Simulation summary

C10H13ClN2O4S [C2/m, monoclinic] / r2SCAN with spin–orbit coupling / hole-band spin splitting: 0.00 meV / coefficient α of the SOC-induced valence-band spin splitting: 0.00 eV Å / spin splitting Δ_CB: 0.00 meV / spin-splitting coefficient α_CB: 0.00 eV Å
C22H4F8O2 [P-1, triclinic] / r2SCAN with spin–orbit coupling / hole-band spin splitting: 0.00 meV / coefficient α of the SOC-induced valence-band spin splitting: 0.00 eV Å / spin splitting Δ_CB: 0.00 meV / spin-splitting coefficient α_CB: 0.00 eV Å
Y2CrN4 [P2_1/m, monoclinic] / r2SCAN with spin–orbit coupling / hole-band spin splitting: 0.00 meV / coefficient α of the SOC-induced valence-band spin splitting: 0.00 eV Å / spin splitting Δ_CB: 0.00 meV / spin-splitting coefficient α_CB: 0.00 eV Å
RbAg2PSe4 [I222, orthorhombic] / r2SCAN with spin–orbit coupling / hole-band spin splitting: 0.00 meV / spin splitting Δ_CB: 0.00 meV
KCoZnH6 [P312, trigonal] / r2SCAN with spin–orbit coupling / hole-band spin splitting: 38 meV / spin splitting Δ_CB: 16 meV
C16H17IO3 [P-1, triclinic] / r2SCAN with spin–orbit coupling / hole-band spin splitting: 0.00 meV / coefficient α of the SOC-induced valence-band spin splitting: 0.00 eV Å / spin splitting Δ_CB: 0.00 meV / spin-splitting coefficient α_CB: 0.00 eV Å
ordered WSe1.5S0.5 [P-6m2, hexagonal] / r2SCAN with spin–orbit coupling / hole-band spin splitting: 0.00 meV / spin splitting Δ_CB: 17 meV
Y2SiBr2 [R-3m, rhombohedral] / r2SCAN with spin–orbit coupling / hole-band spin splitting: 0.00 meV / coefficient α of the SOC-induced valence-band spin splitting: 0.00 eV Å / spin splitting Δ_CB: 0.00 meV / spin-splitting coefficient α_CB: 0.00 eV Å
Rb2Mg(CO3)2 [R-3m, rhombohedral] / r2SCAN with spin–orbit coupling / hole-band spin splitting: 0.00 meV / coefficient α of the SOC-induced valence-band spin splitting: 0.00 eV Å / spin splitting Δ_CB: 0.00 meV / spin-splitting coefficient α_CB: 0.00 eV Å
CaFe2O4-type BaLa2O4 / r2SCAN with spin–orbit coupling / hole-band spin splitting: 0.00 meV / coefficient α of the SOC-induced valence-band spin splitting: 0.00 eV Å / spin splitting Δ_CB: 0.00 meV / spin-splitting coefficient α_CB: 0.00 eV Å
C20H32O6 [C2, monoclinic] / r2SCAN with spin–orbit coupling / hole-band spin splitting: 0.00 meV / spin splitting Δ_CB: 0.00 meV
RbAg2InBr6 [R3, rhombohedral] / r2SCAN with spin–orbit coupling / hole-band spin splitting: 36 meV / spin splitting Δ_CB: 0.00 meV